First-principles data

Chevrel-phase Mo₃Te₄, under biaxial strain of +1.6% in the (112̄0) plane by GGA-PBEsol → strain-induced change in total energy 2.001 meV atom⁻¹, average in-plane stress (tensile positive) 0.825 GPa
C₄GePb₄Sn in I4̄, No. 82 by PET-OMat-S (machine-learned potential) → compression modulus 73 GPa
Ba₅Cd₅Zn in Amm2, No. 38, under biaxial strain of +2% in the (001) plane by r2SCAN+SOC → DOS near E_F (about ±0.4 eV) 0.866 states/eV per atom
Al₃Au₂HfPtZr₂ in Amm2, No. 38 by SevenNet-0 (machine-learned potential) (remark: without LO-TO splitting) → highest phonon wavenumber at q = 0 (without LO–TO splitting) 337 1/cm
Cd5S3Se2 in Immm by HSE → theoretical band gap 0.65 eV
AsAu₂Ca₂Sb in P3m1, No. 156, (0001)-plane biaxial strain: +3%, cell clamped out of plane by LDA → DOS near E_F (about ±0.2 eV) 0.103 states/eV per atom
Al₅As₃Ga₂P₄ in R3m, No. 160 by PET-MAD-S 1.6 (machine-learned potential) → elastic stiffness coefficient c44 39.01 GPa, Hill-averaged Poisson ratio 0.252, H_V (empirical estimate) 6.650 GPa, longitudinal wave velocity of the polycrystalline aggregate 6.211 km/s, transverse elastic wave velocity in the polycrystal 3.577 km/s, elastic-constant Debye temperature T_D 425.5 K
BiInPd₃Sn in R3, No. 146 by PET-OMAD-S (machine-learned potential) (remark: without LO-TO splitting) → highest phonon wavenumber at q = 0 (without LO–TO splitting) 194 1/cm